Simulation summary

| formula | space group | method | result |
|---|---|---|---|
| LaZn | Pm3̄m, no. 221 | GGA-PBEsol | second-order elastic constant C44 39.37 GPa; Hill-averaged Poisson ratio 0.284; longitudinal sound velocity v_l (polycrystalline) 3.633 km s⁻¹; polycrystalline shear wave velocity 1.995 km s⁻¹; Debye temperature from elastic wave velocities 226.2 K |
| NbZr2CN2 | P3m1 | r²SCAN | density of states N(E) averaged over approximately E_F ± 0.2 eV 0.305 states/eV per atom |